DFT results

When orthorhombic Ge3 Mn1 V2 Zr3 (Pmmn) is calculated with r²SCAN, the volume is 17.2 Å³ per atom. We ran HSE06+D3 on tetragonal Cs2 K5 Sb1 Te2 (I4/mmm) and found that its volume is 40.2 Å³ per atom. When triclinic La1 Li1 Mo6 S2 Se6 (P1) is calculated with r²SCAN+rVV10, the volume is 19.8 Å³ per atom. We ran r²SCAN on rhombohedral La12 Na1 O24 Sn2 V1 (R3) and found that its volume is 17.1 Å³ per atom.